Simulation summary

We ran r²SCAN+rVV10 on PF5 adsorbed on the α-cristobalite SiO2 (101) surface (4.9 single silanols nm⁻²) (molecularly adsorbed at 0.61 per nm²) (remark: at best metastable, as a reacted form is lower in r2SCAN+rVV10) and found that its deformation energy of the surface is 0.26 eV, its molecular deformation energy on adsorption is 0.75 eV, its adsorbate-surface interaction energy relative to the deformed fragments is -1.61 eV, its nonlocal dispersion contribution to the adsorption energy is -0.20 eV, its ΔE_ZPE on adsorption is 0.03 eV and its highest normal-mode wavenumber of the adsorbate in the harmonic approximation is 905 cm⁻¹.